We ran rev-vdW-DF2 on a two-dimensional crystal of gallium monoselenide and found that its calculated E_gap is 1.77 eV.

We ran RS-DDH on BiKSTe (P21/m) and found that its calculated E_gap is 1.73 eV.

When HfSiC2 (Pmc21) is calculated with WC, the calculated E_gap is 0.15 eV.

We ran PBEsol on BiCaCu (F-43m) and found that its calculated E_gap is 0.00 eV.

When Ag2CdGaInZn (Pm) ((2,2) superlattice) is calculated with HSEsol, the calculated E_gap is 0.00 eV.

When KScO2 (P63/mmc) is calculated with DD-RSH-CAM, the calculated E_gap is 7.21 eV.

When Co4NbTi (Pmma) ((2,2) superlattice) is calculated with PBEsol+DMFT, the calculated E_gap is 0.00 eV.

When AsCs2PPb2 (R3m) ((1,1) superlattice) is calculated with HSE06, the calculated E_gap is 0.79 eV.

When MnCr (Pm-3m) (1 + 1 superlattice) is calculated with r2SCAN (remark: doubtful), the calculated E_gap is 0.00 eV.

When CoMoTa (P-4m2) ((2,2) superlattice) is calculated with HSE06, the calculated E_gap is 0.00 eV.

When inverse perovskite OSnSr3 is calculated with HSE06, the calculated E_gap is 0.22 eV.

When CaF4Sr (P4/nmm) ((4,4) superlattice) is calculated with r2SCAN, the calculated E_gap is 7.58 eV.

When Cd2Pb2S3Se (R3m) is calculated with HSE06, the calculated E_gap is 1.36 eV.

We ran PBE0 on CsAuHgTeSe (Aem2) (1 + 1 superlattice) and found that its calculated E_gap is 2.55 eV.

We ran HSE06 on N2ScY (P4/nmm) ((2,2) superlattice) and found that its calculated E_gap is 1.02 eV.

When NiPt2Zn (P4/mmm) is calculated with rSCAN, the calculated E_gap is 0.00 eV.

We ran PBEsol+DMFT on Rb2MnBr4 (I4/mmm) (remark: not the ground state) and found that its calculated E_gap is 3.75 eV.

We ran rSCAN on Au4PdSr (P-6m2) and found that its calculated E_gap is 0.00 eV.

We ran HSE06 on AlNbW2 (P4/mmm) and found that its calculated E_gap is 0.00 eV.

When a sheet of InSb2Se (two layers, parallel, Sb over Se) is calculated with HSE06+D3(BJ), the calculated E_gap is 0.00 eV.

We ran HSE06 on Se2SrTe (P-421m) and found that its calculated E_gap is 1.79 eV.

When AgHfPdZr (P4mm) is calculated with HSE06, the calculated E_gap is 0.00 eV.

When germanium(II) bromide (P-3m1) is calculated with r2SCAN50, the calculated E_gap is 5.17 eV.

We ran LDA on BaNiS3 (P63/mmc) and found that its calculated E_gap is 0.00 eV.